Simulation summary

We ran r2SCAN+rVV10 on orthorhombic CuGeO3 and found that its u_rms(O) along a at 298 K is 0.123 angstrom, its rms vibrational amplitude of O in the b direction at 298 K is 0.073 angstrom and its u_rms of O along c at 298 K is 0.102 angstrom.